At the r2SCAN+rVV10 level, the reaction Si-CH3 + H2O → Si-OH + CH4 of one molecule with one Si-CH3 bond in a-SiCN:H (39 at.% H, Si36N22C28H54) (one typical scissile bond (1.87 Å), attack at Si bearing 1 H and 3 C, leaving-group C attached to 3 H and 1 Si at 105°, 113° and 114° to the scissile bond) (remark: not checked against measurements; the glass is a bond-switching model) shows an insertion energy of the intact molecule from the gas phase to a site beside the bond in the empty glass of -0.46 eV.